Simulation summary

r2SCAN+U (on a learned potential's structures, which DFT didn't relax again where its forces were small, with any size correction from that potential's own relaxations) gives Mg7Fe2O9 (C2) (ion: O, by: vacancy, charge: 0, directions: 1) an activation energy for vacancy-mediated oxygen migration along the most favourable pathway in a charge-neutral cell of 2.05 eV.